[r²SCAN] C2 Si1 Sn1 [P4̄m2, no. 115], neutral Si-site vacancy (V_{Si}), 32-atom cell: M_tot per cell = 4.003 μB, largest on-site spin moment = 0.406 μB